{"compound": "tetragonal SrTiO3", "space_group": "I4/mcm", "system": "Co on Ti's site, charge 0, spin 1/2, about C1 symmetry, nucleus: O with 1 Ti at 1.92 Å, 1 Co at 1.94 Å and 4 Sr at 2.67 to 2.78 Å, 1.94 Å from the atom with the most spin", "method": "DFT-HSE06", "remark": "some of the distortion may be the host's own", "a_iso(¹⁷O) [MHz]": -3.03, "A_dip(¹⁷O) (A∥ = A_iso + 2A_dip) [MHz]": -4.57, "¹⁷O quadrupolar coupling constant C_Q [MHz]": -4.93, "electric field gradient asymmetry parameter": 0.13, "site spin magnetisation (Voronoi-cell integration) [electrons]": 0.005, "spin-up minus spin-down p occupation in the atom's PAW sphere [electrons]": 0.002}
{"compound": "B1 MgO", "system": "Li-N pair (LiMg–NO), charge +3, spin 1/2, about Cs symmetry, nucleus: O with 6 Mg at 2.09 to 2.15 Å, 2.56 Å from the atom with the most spin", "method": "PBEsol on HSE06 geometries", "a_iso(¹⁷O) [MHz]": -1.17, "A_dip(¹⁷O) (A∥ = A_iso + 2A_dip) [MHz]": -5.30, "¹⁷O quadrupolar coupling constant C_Q [MHz]": 0.90, "site spin magnetisation (Voronoi-cell integration) [electrons]": 0.032}
{"compound": "HfZrO4", "space_group": "Pc", "system": "Y on Hf's site, polar orthorhombic phase, Hf and Zr in alternate (001) planes, charge +1, spin 1, about C1 symmetry, nucleus: O with 2 Zr at 2.06 to 2.36 Å, 1 Hf at 2.17 Å and 1 O at 2.29 Å, 2.8 Å from the atom with the most spin", "method": "DD-PBE0 on HSE06 geometries", "remark": "a lower, rearranged state exists; the defect's images may have set the spin's place", "a_iso(¹⁷O) [MHz]": -22.1, "A_dip(¹⁷O) (A∥ = A_iso + 2A_dip) [MHz]": -32.6, "¹⁷O quadrupolar coupling constant C_Q [MHz]": -6.83, "site spin magnetisation (Voronoi-cell integration) [electrons]": 0.406}
{"compound": "monoclinic ZrO2", "space_group": "P21/c", "system": "F on O's site next to Nb on Zr's site, charge +1, spin 1/2, on the O site with 3 Zr at a mean 2.09 Å, about C1 symmetry, nucleus: O with 1 Nb at 2.08 Å and 3 Zr at 2.19 to 2.29 Å, 2.08 Å from the atom with the most spin", "method": "PBEsol on HSE06 geometries", "a_iso(¹⁷O) [MHz]": 2.83, "A_dip(¹⁷O) (A∥ = A_iso + 2A_dip) [MHz]": -4.04, "¹⁷O quadrupolar coupling constant C_Q [MHz]": -1.60, "site spin magnetisation (Voronoi-cell integration) [electrons]": 0.033}
{"compound": "polar orthorhombic HfO2", "space_group": "Pca21", "system": "C-C pair (CO–CO), charge +1, spin 1/2, on the O site with 4 Hf at a mean 2.18 Å and the O site with 4 Hf at a mean 2.18 Å, about C1 symmetry, nucleus: O with 3 Hf at 2.05 to 2.12 Å, 2.7 Å from the atom with the most spin", "method": "PBEsol on HSE06 geometries", "remark": "the electron may be partly the host's own", "a_iso(¹⁷O) [MHz]": -7.19, "A_dip(¹⁷O) (A∥ = A_iso + 2A_dip) [MHz]": -4.14, "¹⁷O quadrupolar coupling constant C_Q [MHz]": 1.21, "site spin magnetisation (Voronoi-cell integration) [electrons]": 0.031}
{"compound": "sapphire (Al2O3)", "system": "C-Zr pair (CO–ZrAl), charge 0, spin 1/2, about C1 symmetry, nucleus: O with 4 Al at 1.86 to 1.97 Å, 2.63 Å from the atom with the most spin", "method": "DD-PBE0 on HSE06 geometries", "a_iso(¹⁷O) [MHz]": -23.9, "A_dip(¹⁷O) (A∥ = A_iso + 2A_dip) [MHz]": -5.17, "¹⁷O quadrupolar coupling constant C_Q [MHz]": 2.17, "site spin magnetisation (Voronoi-cell integration) [electrons]": 0.034}
{"compound": "wurtzite ZnO", "system": "Ag-N pair (AgZn–NO), charge +3, spin 1/2, about Cs symmetry, nucleus: O with 3 Zn at 1.93 to 2.02 Å and 1 Ag at 2.00 Å, 3.11 Å from the atom with the most spin, mean of 2 alike", "method": "DFT-HSE06", "a_iso(¹⁷O) [MHz]": 2.82, "A_dip(¹⁷O) (A∥ = A_iso + 2A_dip) [MHz]": 7.47, "¹⁷O quadrupolar coupling constant C_Q [MHz]": -2.66, "electric field gradient asymmetry parameter": 0.08, "site spin magnetisation (Voronoi-cell integration) [electrons]": -0.045, "s-orbital spin population in the atom's PAW sphere [electrons]": -0.001}
{"compound": "anatase TiO2", "system": "Mg-H pair (Mg_Ti–H_i), charge 0, spin 1/2, about Cs symmetry, nucleus: O with 3 Ti at 1.91 to 2.00 Å, 2.7 Å from the atom with the most spin, mean of 2 alike", "method": "DFT-HSE06", "remark": "this charge is never the stable one", "a_iso(¹⁷O) [MHz]": -9.33, "A_dip(¹⁷O) (A∥ = A_iso + 2A_dip) [MHz]": -6.34, "¹⁷O quadrupolar coupling constant C_Q [MHz]": -1.17, "electric field gradient asymmetry parameter": 0.76, "site spin magnetisation (Voronoi-cell integration) [electrons]": 0.036, "s-orbital spin population in the atom's PAW sphere [electrons]": 0.001}
{"compound": "beta-Ga2O3", "system": "Li-Ti pair (LiGa–TiGa), charge +1, spin 1, on the Ga site with 4 O at a mean 1.84 Å and the Ga site with 6 O at a mean 2.00 Å, about C1 symmetry, nucleus: O with 3 Ga at 1.85 to 2.01 Å, 2.48 Å from the atom with the most spin", "method": "PBEsol on HSE06 geometries", "a_iso(¹⁷O) [MHz]": -13.6, "A_dip(¹⁷O) (A∥ = A_iso + 2A_dip) [MHz]": -16.6, "¹⁷O quadrupolar coupling constant C_Q [MHz]": 2.06, "site spin magnetisation (Voronoi-cell integration) [electrons]": 0.206}
{"compound": "monoclinic InGaZnO4", "space_group": "P2/m", "system": "W-vacancy pair (WIn–VGa), Ga and Zn ordered in rows, charge -1, spin 1/2, on the In site with 6 O at a mean 2.19 Å, about C1 symmetry, nucleus: O with 1 W at 1.98 Å, 1 Zn at 2.08 Å and 2 In at 2.22 to 2.23 Å, 1.98 Å from the atom with the most spin", "method": "r2SCAN on HSE06 geometries", "remark": "sensitive to the k-mesh; in a test radical the isotropic part was over 25% off the all-electron value", "a_iso(¹⁷O) [MHz]": -7.82, "A_dip(¹⁷O) (A∥ = A_iso + 2A_dip) [MHz]": -6.18}
{"compound": "quartz (SiO2)", "space_group": "P3221", "system": "F-S pair (FO–SO), charge 0, spin 1/2, about C1 symmetry, nucleus: O with 2 Si at 1.60 to 1.61 Å, 2.97 Å from the atom with the most spin", "method": "DFT-HSE06", "remark": "this charge is never the stable one", "a_iso(¹⁷O) [MHz]": -54.6, "A_dip(¹⁷O) (A∥ = A_iso + 2A_dip) [MHz]": -6.91, "¹⁷O quadrupolar coupling constant C_Q [MHz]": -5.75, "electric field gradient asymmetry parameter": 0.03, "site spin magnetisation (Voronoi-cell integration) [electrons]": 0.081, "s-orbital spin population in the atom's PAW sphere [electrons]": 0.006}
{"compound": "rutile SnO2", "space_group": "P42/mnm", "system": "Os substituting for Sn (OsSn), charge +1, spin 3/2, about D2h symmetry, nucleus: O with 3 Sn at 2.05 to 2.08 Å, 3.79 Å from the atom with the most spin, mean of 4 alike", "method": "DD-PBE0 on HSE06 geometries", "a_iso(¹⁷O) [MHz]": -2.97, "A_dip(¹⁷O) (A∥ = A_iso + 2A_dip) [MHz]": -0.52, "¹⁷O quadrupolar coupling constant C_Q [MHz]": 6.71, "site spin magnetisation (Voronoi-cell integration) [electrons]": 0.012}
{"compound": "hexagonal La2O3", "system": "Cr substituting for La (CrLa), charge +1, spin 1, about C3v symmetry, nucleus: O with 1 Cr at 1.82 Å and 3 La at 2.40 to 2.41 Å, 1.82 Å from the atom with the most spin", "method": "DD-PBE0 on HSE06 geometries", "a_iso(¹⁷O) [MHz]": -0.18, "A_dip(¹⁷O) (A∥ = A_iso + 2A_dip) [MHz]": 4.76, "¹⁷O quadrupolar coupling constant C_Q [MHz]": -4.07, "site spin magnetisation (Voronoi-cell integration) [electrons]": 0.050}
{"compound": "rutile GeO2", "system": "As-F pair (AsGe–FO), charge +1, spin 1/2, about Cs symmetry, nucleus: O with 2 Ge at 1.86 to 1.94 Å and 1 As at 1.94 Å, 1.94 Å from the atom with the most spin", "method": "DD-PBE0 on HSE06 geometries", "remark": "this charge is never the stable one", "a_iso(¹⁷O) [MHz]": -116, "A_dip(¹⁷O) (A∥ = A_iso + 2A_dip) [MHz]": -21.3, "¹⁷O quadrupolar coupling constant C_Q [MHz]": 8.99, "site spin magnetisation (Voronoi-cell integration) [electrons]": 0.128}